Computed values

Compound & Symmetry & Case & Method & Remark & E_f [eV] \\
\hline
K4Ta3NbO12 & Im-3m & neutral O vacancy (next to 2 Ta), 40-atom cell, from the pure elements & N12 & doubtful: it includes the strain energy of another functional's geometry & 5.88 \\